First-principles data

Mn7Ga2O6 (C2/m) by PBEsol+DMFT -> long-time d-shell moment in the paramagnet (maximum over sites) 4.662 Bohr magnetons, largest instantaneous d-shell moment m_inst 4.702 Bohr magnetons
Ru2Ir9Co (P4/mmm), +1.2% biaxial strain in the (001) plane by PBEsol+DMFT -> long-time d-shell moment in the paramagnet (maximum over sites) 0.405 Bohr magnetons, largest instantaneous d-shell moment m_inst 1.568 Bohr magnetons, ratio of the quasiparticle effective mass to the band mass 1.147
V5Te4 (I4/m), sheared by +0.75% between the [001] and [110] axes by PBEsol+DMFT -> long-time d-shell moment in the paramagnet (maximum over sites) 0.525 Bohr magnetons, largest instantaneous d-shell moment m_inst 1.942 Bohr magnetons, ratio of the quasiparticle effective mass to the band mass 1.720
Rh2Co3 (I4/mmm), under an applied pressure of 2 GPa by PBEsol+DMFT -> long-time d-shell moment in the paramagnet (maximum over sites) 0.914 Bohr magnetons, largest instantaneous d-shell moment m_inst 1.660 Bohr magnetons, ratio of the quasiparticle effective mass to the band mass 2.227
Mn4N (Pm-3m) by PBEsol+DMFT -> long-time d-shell moment in the paramagnet (maximum over sites) 3.007 Bohr magnetons, largest instantaneous d-shell moment m_inst 3.361 Bohr magnetons
KRuO3 (Pm-3m) by PBEsol+DMFT -> long-time d-shell moment in the paramagnet (maximum over sites) 0.705 Bohr magnetons, largest instantaneous d-shell moment m_inst 1.788 Bohr magnetons, ratio of the quasiparticle effective mass to the band mass 1.576
Mg6MnAs2 (P-62m), uniaxial strain ε = -0.75% along [0001] by PBEsol+DMFT -> long-time d-shell moment in the paramagnet (maximum over sites) 3.115 Bohr magnetons, largest instantaneous d-shell moment m_inst 3.241 Bohr magnetons
FeCo5Cd2 (I4/mmm) by PBEsol+DMFT -> long-time d-shell moment in the paramagnet (maximum over sites) 2.226 Bohr magnetons, largest instantaneous d-shell moment m_inst 2.554 Bohr magnetons
Ni2In-type MnFeGe (P63/mmc) by PBEsol+DMFT -> long-time d-shell moment in the paramagnet (maximum over sites) 3.174 Bohr magnetons, largest instantaneous d-shell moment m_inst 3.408 Bohr magnetons
LaRuMnSi2 (I-4m2) by PBEsol+DMFT -> long-time d-shell moment in the paramagnet (maximum over sites) 2.670 Bohr magnetons, largest instantaneous d-shell moment m_inst 3.047 Bohr magnetons
CrCo2PdN (P4/mmm) by PBEsol+DMFT -> long-time d-shell moment in the paramagnet (maximum over sites) 3.072 Bohr magnetons, largest instantaneous d-shell moment m_inst 3.426 Bohr magnetons
FeZn2Ag (P4/mmm) by PBEsol+DMFT -> long-time d-shell moment in the paramagnet (maximum over sites) 1.759 Bohr magnetons, largest instantaneous d-shell moment m_inst 2.227 Bohr magnetons
LaMn7O12 (Im-3) by PBEsol+DMFT -> long-time d-shell moment in the paramagnet (maximum over sites) 3.955 Bohr magnetons, largest instantaneous d-shell moment m_inst 4.033 Bohr magnetons
Hf3VFe8 (R3m) by PBEsol+DMFT -> long-time d-shell moment in the paramagnet (maximum over sites) 1.025 Bohr magnetons, largest instantaneous d-shell moment m_inst 2.205 Bohr magnetons, ratio of the quasiparticle effective mass to the band mass 2.236
SrCu2O3 (Pmmn), under an applied pressure of 10 GPa by PBEsol+DMFT -> long-time d-shell moment in the paramagnet (maximum over sites) 0.776 Bohr magnetons, largest instantaneous d-shell moment m_inst 0.914 Bohr magnetons
Nb6AlSn (Pm-3) by PBEsol+DMFT -> long-time d-shell moment in the paramagnet (maximum over sites) 0.165 Bohr magnetons, largest instantaneous d-shell moment m_inst 1.744 Bohr magnetons, ratio of the quasiparticle effective mass to the band mass 1.137
TiAlO3 (R-3) by PBEsol+DMFT -> long-time d-shell moment in the paramagnet (maximum over sites) 0.634 Bohr magnetons, largest instantaneous d-shell moment m_inst 1.360 Bohr magnetons, ratio of the quasiparticle effective mass to the band mass 2.183
LaRh2O6 (P-31m), (10-10) in-plane biaxial strain of -1.2% by PBEsol+DMFT -> long-time d-shell moment in the paramagnet (maximum over sites) 0.553 Bohr magnetons, largest instantaneous d-shell moment m_inst 1.490 Bohr magnetons, ratio of the quasiparticle effective mass to the band mass 1.461
Pd3CoPtNi7 (Pmm2) by PBEsol+DMFT -> long-time d-shell moment in the paramagnet (maximum over sites) 1.738 Bohr magnetons, largest instantaneous d-shell moment m_inst 1.943 Bohr magnetons
CoPt2Ni9 (P-3m1), (0001) in-plane biaxial strain of -0.5% by PBEsol+DMFT -> long-time d-shell moment in the paramagnet (maximum over sites) 1.616 Bohr magnetons, largest instantaneous d-shell moment m_inst 1.883 Bohr magnetons
FeRh4In5 (P4/mmm) by PBEsol+DMFT -> long-time d-shell moment in the paramagnet (maximum over sites) 1.833 Bohr magnetons, largest instantaneous d-shell moment m_inst 2.286 Bohr magnetons
ZrCo6P4 (P-6m2) by PBEsol+DMFT -> long-time d-shell moment in the paramagnet (maximum over sites) 0.172 Bohr magnetons, largest instantaneous d-shell moment m_inst 1.378 Bohr magnetons, ratio of the quasiparticle effective mass to the band mass 1.379
Ta2Mn3Al (Cmmm), +1.2% biaxial strain in the (001) plane by PBEsol+DMFT -> long-time d-shell moment in the paramagnet (maximum over sites) 0.675 Bohr magnetons, largest instantaneous d-shell moment m_inst 1.958 Bohr magnetons, ratio of the quasiparticle effective mass to the band mass 1.649
Zr2V2C3N (R-3m), in the unit cell of Ti2V2C3N by PBEsol+DMFT -> long-time d-shell moment in the paramagnet (maximum over sites) 0.142 Bohr magnetons, largest instantaneous d-shell moment m_inst 1.716 Bohr magnetons, ratio of the quasiparticle effective mass to the band mass 1.123
TaMn4PtC2 (Immm) by PBEsol+DMFT -> long-time d-shell moment in the paramagnet (maximum over sites) 0.569 Bohr magnetons, largest instantaneous d-shell moment m_inst 2.030 Bohr magnetons, ratio of the quasiparticle effective mass to the band mass 1.614
Y2MnS4 (Fd-3m), uniaxial strain ε = +1% along [001] by PBEsol+DMFT -> long-time d-shell moment in the paramagnet (maximum over sites) 4.747 Bohr magnetons, largest instantaneous d-shell moment m_inst 4.774 Bohr magnetons
Fe2AlB2 (Cmmm), sheared by +3.6% between the [100] and [001] axes by PBEsol+DMFT -> long-time d-shell moment in the paramagnet (maximum over sites) 0.671 Bohr magnetons, largest instantaneous d-shell moment m_inst 1.767 Bohr magnetons, ratio of the quasiparticle effective mass to the band mass 2.145
ScCo2Sn (Pm-3m) by PBEsol+DMFT -> long-time d-shell moment in the paramagnet (maximum over sites) 0.389 Bohr magnetons, largest instantaneous d-shell moment m_inst 1.405 Bohr magnetons, ratio of the quasiparticle effective mass to the band mass 1.714
VCo3B2 (P6/mmm) by PBEsol+DMFT -> long-time d-shell moment in the paramagnet (maximum over sites) 0.721 Bohr magnetons, largest instantaneous d-shell moment m_inst 2.031 Bohr magnetons, ratio of the quasiparticle effective mass to the band mass 1.533
Co4Ag (R-3m) by PBEsol+DMFT -> long-time d-shell moment in the paramagnet (maximum over sites) 0.963 Bohr magnetons, largest instantaneous d-shell moment m_inst 1.667 Bohr magnetons, ratio of the quasiparticle effective mass to the band mass 2.551
V3SSe5 (Cm), on the lattice of Mo3SSe5 by PBEsol+DMFT -> long-time d-shell moment in the paramagnet (maximum over sites) 0.565 Bohr magnetons, largest instantaneous d-shell moment m_inst 1.864 Bohr magnetons, ratio of the quasiparticle effective mass to the band mass 1.568
Co7CuN2 (P4/mmm) by PBEsol+DMFT -> long-time d-shell moment in the paramagnet (maximum over sites) 1.750 Bohr magnetons, largest instantaneous d-shell moment m_inst 1.936 Bohr magnetons